## WMoO6 [#103], tantalum incorporated on the tungsten sublattice, 1 out of 4
PBE results
remark: doubtful: the moment doesn't fit the electron count, so bands are partly filled on this k-mesh
total magnetization of the cell: 0.531 μB
largest single-site spin moment (m_max): 0.061 μB

## GaAl5N6 [#8], neutral interstitial gallium, 36-site supercell
PBE results
remark: doubtful
total magnetization of the cell: 0.481 μB
largest single-site spin moment (m_max): 0.034 μB

## sulvanite Cu3NbSe4 [P-43m], Mo substituting for Nb, 1 in 4
PBEsol results
total magnetization of the cell: 0.998 μB
largest single-site spin moment (m_max): 0.527 μB

## B2 KCl [#221], oxygen incorporated on the chlorine sublattice, 1 out of 16
r2SCAN results
total magnetization of the cell: 0.998 μB
largest single-site spin moment (m_max): 0.772 μB